Simulation summary

Q: What does optB88-vdW//rev-vdW-DF2 give for the surface reaction cyclo[CH2CH2CH2CHCH](ads) → cyclo[CH2CH2CHCHCH](ads) + H(ads) on Ti5Si3(0001) with mixed Si/Ti termination (remark: not checked against measurements; the program warned about an electronic state)?
A: The reaction energy E_rxn, non-interacting separate adsorbates is -0.78 eV.